{"compound": "Ba2LaRuO6", "space_group": "R-3", "system": "+1% uniaxial strain along [0001]", "method": "HSE", "remark": "not the ground state", "net magnetization [Bohr magnetons per atom]": 0.30}
{"compound": "Zn₄S₂SeTe", "space_group": "P3m1", "method": "Stillinger-Weber (force field)", "lowest Γ-point phonon frequency excluding acoustic modes (imaginary reported as negative) [cm-1]": 53.87}
{"compound": "Hg₃BeTe₂S₂", "space_group": "Cmm2", "method": "optB88-vdW", "mean atomic volume [Å³ per atom]": 27.8}
{"compound": "Ga₃In₃Sb₂AsP₃", "space_group": "Cm", "method": "r²SCAN", "conduction-band effective mass [m0]": 0.06}